Simulation summary

At the PET-OMAD-S (machine-learned potential) level, orthorhombic zinc tin nitride in Ima2, #46 shows a volume of 13.5 Å³/atom.